First-principles data

DFT (r2SCAN) run on molybdenum mononitride [P6_3/mmc], substitutional Na on the Mo site (Na_Mo) (site 1 of 2), 6.25% Na doping finished: lattice constant a = 2.854 Å, lattice constant c = 11.34 Å, mean distance from the doped site to its 6 nearest neighbours = 2.252 Å, change in volume per atom = 0.177 %
r2SCAN+SOC run on MgRh3B [C2], Cd substituting for Mg, 1 in 6 (remark: doubtful: it includes the strain energy of another functional's geometry) finished: substitution energy = 0.9 eV
DFT-PBEsol run on CaSbO4(1 1 0) surface [P-1], thickness t = 11.4 Å finished: ionization potential = 6.2 eV
DFT-PBEsol run on ordered BaCuCrTe2.5S0.5 [Pm] (remark: doubtful: the cell and its end members may not have kept one structure) finished: energy of mixing from BaCuCrTe3 and BaCuCrS3 in the P21/m structure = 19.60 meV/atom
vdW-DF2 run on Au4Cu4Sn(0 0 1) surface [I4/m], thickness t = 4.3 Å (remark: doubtful: it includes the strain energy of another functional's geometry) finished: surface energy = 0.3 J/m2
DFT-PBEsol run on ordered Ge0.9375Si0.0625 [Fmm2], substitutional Al on the Ge site (Al_Ge) (site 4 of 5), 1-in-30 replacement finished: substitution energy = 0.3 eV
PET-OMat-S (machine-learned potential) run on Mn2Zn5 [C2/c] (remark: not the ground state) finished: bulk modulus = 77 GPa
r2SCAN+D3(BJ) run on Ta2Ru [P4/mmm] finished: density of states within about 0.2 eV of the Fermi level = 0.748 states/eV per atom
DFT (LDA) run on HgB2SnO6 [R-3], neutral vacant O site (Va_O), supercell size: 40 atoms finished: computed widest gap near the Fermi level = 1.717 eV, computed gap between filled and empty levels = 1.717 eV
DFT (LDA) run on Hf2RuPdBi2 [I-42d] (remark: doubtful: it includes the strain energy of another functional's geometry) finished: formation energy = -0.4 eV/atom
hybrid DFT (HSE06) run on Sn2PtSe6 [R-3], nanosheet, 2L finished: ionization potential = 6.5 eV
rev-vdW-DF2 run on TaSiC2 [Cm] finished: density of states within about 0.2 eV of the Fermi level = 0.321 states/eV per atom